First-principles data

Q: What does r2SCAN+rVV10 give for ordered CaSe₀.₈S₀.₂ (space group Immm, #71)?
A: The first-neighbor distance r(Ca–S) is 2.87 Å and the first-neighbor distance r(Ca–Se) is 2.92 Å.

Q: What does r2SCAN+U give for F₆FeNb (space group P1̄, #2)?
A: The first-neighbor distance r(Nb–F) is 1.97 Å and the first-neighbor distance r(Fe–F) is 2.00 Å.

Task: estimate the DFT-r2SCAN result for barite (BaO₄S).
Answer: first-neighbor distance r(S–O) 1.47 Å and first-neighbor distance r(Ba–O) 2.78 Å

Q: What does r2SCAN+U give for LiMnF₄·H₂O (space group Pnma, #62)?
A: The first-neighbor distance r(O–H) is 0.97 Å, the first-neighbor distance r(Mn–F) is 1.84 Å, the first-neighbor distance r(H–F) is 1.87 Å and the first-neighbor distance r(Li–F) is 2.01 Å.

Task: estimate the r2SCAN+rVV10 result for Ga₂Mg₂Se₅ (space group P3̄m1, #164).
Answer: first-neighbor distance r(Ga–Se) 2.31 Å and first-neighbor distance r(Mg–Se) 2.64 Å

Task: estimate the DFT-r2SCAN result for BaMg₃N₄Ti (space group Cm, #8).
Answer: first-neighbor distance r(Ti–N) 1.88 Å, first-neighbor distance r(Mg–N) 2.04 Å and first-neighbor distance r(Ba–N) 2.84 Å

Q: What does r2SCAN+rVV10 give for BiIn2Te4 (space group P4/nnc)?
A: The first-neighbor distance r(In–Te) is 2.81 Å and the first-neighbor distance r(Bi–Te) is 3.17 Å.

Task: estimate the DFT-r2SCAN result for LiNaSe (space group Pnma, #62).
Answer: first-neighbor distance r(Li–Se) 2.59 Å and first-neighbor distance r(Na–Se) 2.92 Å

Task: estimate the DFT-r2SCAN result for BiO₃Zn (space group R3, #146).
Answer: first-neighbor distance r(Zn–O) 2.02 Å and first-neighbor distance r(Bi–O) 2.11 Å

Task: estimate the DFT-r2SCAN result for NaNd₂O₆Ru (space group P2₁/c, #14).
Answer: first-neighbor distance r(Ru–O) 1.95 Å, first-neighbor distance r(Na–O) 2.25 Å and first-neighbor distance r(Nd–O) 2.34 Å

Q: What does DFT-r2SCAN give for O₅S₂Sm₂Ti₂ (space group I4/mmm, #139)?
A: The first-neighbor distance r(Ti–O) is 1.80 Å, the first-neighbor distance r(Sm–O) is 2.48 Å and the first-neighbor distance r(Sm–S) is 2.84 Å.

Q: What does DFT-r2SCAN give for O₂Si (space group P2₁/c, #14)?
A: The first-neighbor distance r(Si–O) is 1.61 Å.

Task: estimate the DFT-r2SCAN result for Cu₂O₈Ti₃ (space group C2/m, #12).
Answer: first-neighbor distance r(Ti–O) 1.87 Å and first-neighbor distance r(Cu–O) 1.99 Å

Q: What does r2SCAN+U give for Mn₃O₈Zn₂ (space group C2/m, #12)?
A: The first-neighbor distance r(Mn–O) is 1.85 Å and the first-neighbor distance r(Zn–O) is 1.94 Å.

Task: estimate the r2SCAN+rVV10 result for F₈GeSn₂ (space group C2/m, #12).
Answer: first-neighbor distance r(Ge–F) 1.80 Å and first-neighbor distance r(Sn–F) 2.09 Å

Q: What does DFT-r2SCAN give for OSeZn₂ (space group I4̄2d, #122)?
A: The first-neighbor distance r(Zn–O) is 2.01 Å and the first-neighbor distance r(Zn–Se) is 2.44 Å.

Task: estimate the DFT-r2SCAN result for HfO₅Te (space group C2/c, #15).
Answer: first-neighbor distance r(Te–O) 1.86 Å and first-neighbor distance r(Hf–O) 1.99 Å

Task: estimate the r2SCAN+rVV10 result for C₄H₉O₃ReS (space group P2₁2₁2₁, #19).
Answer: first-neighbor distance r(H–C) 1.09 Å, first-neighbor distance r(C–O) 1.45 Å, first-neighbor distance r(Re–O) 1.70 Å and first-neighbor distance r(C–S) 1.82 Å

Task: estimate the DFT-r2SCAN result for BaO₁₁P₂Ta₂ (space group R3̄m, #166).
Answer: first-neighbor distance r(P–O) 1.50 Å, first-neighbor distance r(Ta–O) 1.88 Å and first-neighbor distance r(Ba–O) 2.94 Å

Task: estimate the r2SCAN+U result for Fe₂O₉PdSr₃ (space group P3̄m1, #164).
Answer: first-neighbor distance r(Fe–O) 1.91 Å, first-neighbor distance r(Pd–O) 1.98 Å and first-neighbor distance r(Sr–O) 2.73 Å

Task: estimate the r2SCAN+rVV10 result for NaNdSe₂ (space group R3̄m, #166).
Answer: first-neighbor distance r(Nd–Se) 2.96 Å and first-neighbor distance r(Na–Se) 3.03 Å

Q: What does DFT-r2SCAN give for Ca₄InO₅ (space group I4/m, #87)?
A: The first-neighbor distance r(Ca–O) is 2.37 Å and the first-neighbor distance r(In–O) is 2.39 Å.

Q: What does r2SCAN+rVV10 give for defect chalcopyrite Al₂CdTe₄?
A: The first-neighbor distance r(Al–Te) is 2.63 Å and the first-neighbor distance r(Cd–Te) is 2.83 Å.

Task: estimate the r2SCAN+rVV10 result for B₂S₃ (space group P2₁/c, #14).
Answer: first-neighbor distance r(B–S) 1.79 Å

Q: What does DFT-r2SCAN give for CaMgSi2O6 (space group C2/c)?
A: The first-neighbor distance r(Si–O) is 1.60 Å, the first-neighbor distance r(Mg–O) is 1.94 Å and the first-neighbor distance r(Ca–O) is 2.27 Å.

Task: estimate the DFT-r2SCAN result for AsBa₂LaO₆ (space group Fm3̄m, #225).
Answer: first-neighbor distance r(As–O) 1.86 Å, first-neighbor distance r(La–O) 2.35 Å and first-neighbor distance r(Ba–O) 2.98 Å

Task: estimate the r2SCAN+U result for Ca5Mn4O9 (space group Cm).
Answer: first-neighbor distance r(Mn–O) 2.20 Å and first-neighbor distance r(Ca–O) 2.31 Å

Task: estimate the DFT-r2SCAN result for Cs₂O₃Zr (space group Cmcm, #63).
Answer: first-neighbor distance r(Zr–O) 1.92 Å and first-neighbor distance r(Cs–O) 3.06 Å

Task: estimate the DFT-r2SCAN result for CuMgSn (space group F4̄3m, #216).
Answer: first-neighbor distance r(Cu–Sn) 2.68 Å and first-neighbor distance r(Mg–Cu) 2.68 Å

Task: estimate the DFT-r2SCAN result for Cu₃SeTe₃V (space group R3m, #160).
Answer: first-neighbor distance r(V–Se) 2.34 Å, first-neighbor distance r(Cu–Se) 2.40 Å and first-neighbor distance r(Cu–Te) 2.56 Å

Q: What does DFT-r2SCAN give for LaMg3P3 (space group P63/mmc)?
A: The first-neighbor distance r(Mg–P) is 2.46 Å and the first-neighbor distance r(La–P) is 3.02 Å.

Task: estimate the DFT-r2SCAN result for AgAsHfO₅ (space group C2/c, #15).
Answer: first-neighbor distance r(As–O) 1.69 Å, first-neighbor distance r(Hf–O) 2.01 Å and first-neighbor distance r(Ag–O) 2.26 Å